DFT results

| formula | space group | system | theory | remark | result |
|---|---|---|---|---|---|
| Ru2CuAl6 | C2/m | - | WC | - | density of states within about 0.2 eV of the Fermi level 0.208 states/eV per atom |
| Ge3Si4C5 | P3m1 | - | PET-OMat-S (machine-learned potential) | without LO-TO splitting | highest zone-center phonon frequency 959 cm-1 |
| Ge2Ga2S5 | P-3m1 | - | OFR2 | - | density of states within about 0.2 eV of the Fermi level 0.108 states/eV per atom |
| GaAl6BN8 | P3m1 | on the lattice of InAl6BN8 | DFT-PBEsol | - | theoretical band gap 3.1 eV |
| LaAu2Li2 | I4/mmm | -1.6% biaxial strain in the (001) plane | r²SCAN+D3(BJ) | - | theoretical band gap 0.0 eV |
| Ta-Nb-Ga compound Ta2NbGa2 | P4/mbm | - | BLYP | - | density of states within about 0.2 eV of the Fermi level 0.361 states/eV per atom |
| ReTe2Cl12 | P-1 | +2.4% uniaxial strain along [001], other dimensions held | r²SCAN+rVV10 | - | largest spin moment on one atom 2.398 μB; energy relative to the unstrained cell 0.811 meV/atom; uniaxial stress, positive in tension 0.597 GPa |
| Fe4IrGa5 | P4/mmm | on the lattice of Fe4IrAl5 | DFT-r2SCAN | - | density of states within about 0.2 eV of the Fermi level 0.776 states/eV per atom; spin polarisation near the Fermi level -57.91 %; largest spin moment on one atom 2.157 μB |